Ba2MgS2Br2 [I4/mmm] by r2SCANh → theoretical E_gap 3.5 eV
ordered Hg0.25Zn0.75S0.75Te0.25 [R3m], +1.6% [1-100] uniaxial strain by DFT-HSE06 → theoretical E_gap 0.0 eV
ordered Ga2CS0.5Se0.5 [I-4], with the lattice vectors of Al4C2SSe by DFT-PBEsol → theoretical E_gap 1.3 eV
BaPb2F6 [Immm], at 5 GPa by DFT-HSE06 → theoretical E_gap 5.7 eV